First-principles data

optPBE-vdW predicts that Ag2AuIn (P4/mmm) has a calculated band gap of 0.00 eV.
vdW-DF3-opt2 gives NSnV3 (Pm-3m) a calculated band gap of 0.00 eV.
mBJ predicts that magnesium carbonate (MgCO3) (P321) (-2% uniaxial strain along [0001]) has a calculated band gap of 7.34 eV.
HSE predicts that CuTiW (I4mm) has a calculated band gap of 0.00 eV.
HISS gives Si2CN4 (Aea2) (+2.4% uniaxial strain along [100]) a calculated band gap of 6.48 eV.
GW (G0W0 from HSE06) predicts that O4SnZr (I41md) has a calculated band gap of 4.64 eV.
HSE gives AsN2SbZr4 (P-6m2) a calculated band gap of 0.00 eV.
DD-r²SCANH gives AsCuO4Pb (P-1) a calculated band gap of 4.09 eV.